Si dangling bond back-bonded to three N atoms near the Si3N4/GaN(1-100) interface, 5.0 Å into the amorphous Si3N4 from interface 2, total charge 0, reaction: Si• + H2 → Si-H + H / r²SCAN (remark: one path at one site in one model; the released atom ends up bonded, not free; an end point may not be fully relaxed; the bonds that change differ from those named; more than one step, with one saddle converged; not checked against measurements) / saddle-point energy relative to the neutral dangling bond and H2 at infinite separation: 1.05 eV
Ga dangling bond back-bonded to three N atoms near the SiO2/GaN(1-100) interface, 0.7 Å into the GaN from interface 2, total charge 0, reaction: Ga• + H2 → Ga-H + H / RPBE (remark: one path at one site in one model; a doubtful saddle; no saddle lies above both ends; not checked against measurements) / saddle-point energy relative to the neutral dangling bond and H2 at infinite separation: 1.85 eV
near-interface As dangling bond with two As-Ga back bonds in Al2O3/As-terminated GaAs(001), 0.7 Å into the GaAs from interface 1, the upper As-terminated (001) face of GaAs against Al2O3, total charge 0, reaction: As• + H2 → As-H + H / HISS (remark: one path at one site in one model; a route with other bond changes is lower; the released atom ends up bonded, not free; not checked against measurements) / saddle-point energy relative to the neutral dangling bond and H2 at infinite separation: 0.75 eV
threefold-coordinated Si with two C and one N neighbours and an unpaired dangling bond, near the nitrided SiO2/4H-SiC(11-20) interface, 0.6 Å into the 4H-SiC from interface 2, total charge 0, reaction: Si• + H2 → Si-H + H / HSE06 (remark: one path at one site in one model; a doubtful saddle; no saddle lies above both ends; this method missed its lab check) / saddle-point energy relative to the neutral dangling bond and H2 at infinite separation: 0.93 eV
an N dangling bond (backed by two Si) near the interface of nitrided SiO2 on Si(001), 1.9 Å into the amorphous SiO2 from interface 2, total charge 0, reaction: N• + H2 → N-H + H / HSE06 (remark: one path at one site in one model; the released atom ends up bonded, not free; not checked against measurements) / saddle-point energy relative to the neutral dangling bond and H2 at infinite separation: 0.60 eV / ΔE_rxn (separated reactants → separated products): -0.64 eV
interfacial Ge dangling bond (Si₂Ge back-bonds) at SiO2 on unstrained Si0.75Ge0.25(001), 1.4 Å into the Si0.75Ge0.25 from interface 1, total charge 0, reaction: Ge• + H2 → Ge-H + H / HISS (remark: one path at one site in one model; the released atom ends up bonded, not free; an end point may not be fully relaxed; the same calculation in HSE06 missed its lab check) / saddle-point energy relative to the neutral dangling bond and H2 at infinite separation: 1.58 eV / final-state energy on the reaction path, measured from the unreacted neutral dangling bond and isolated H2: 0.66 eV / ΔE_rxn (separated reactants → separated products): 1.39 eV
an N dangling bond (backed by three Ga) near the interface of Al2SiO5 on GaN(0001), 1.1 Å into the GaN from interface 2, the N face, (000-1), of GaN against Al2SiO5, total charge 0, reaction: among the atoms of N• + H2, a step that breaks N-H and forms N-H / HISS (remark: one path at one site in one model; a more direct path may be much lower; the dangling bond's spin starts on another atom; not checked against measurements) / saddle-point energy relative to the neutral dangling bond and H2 at infinite separation: 0.86 eV
Ge DB with Ge_2O backbonding near the Al2O3/Ge(001) interface, 0.3 Å into the Ge from interface 2, the lower (001) face of Ge against Al2O3, total charge 0, reaction: Ge• + H2 → Ge-H + H / r²SCAN (remark: one path at one site in one model; the released atom ends up bonded, not free; an end point may not be fully relaxed; more than one step, with one saddle converged; not checked against measurements) / saddle-point energy relative to the neutral dangling bond and H2 at infinite separation: 1.23 eV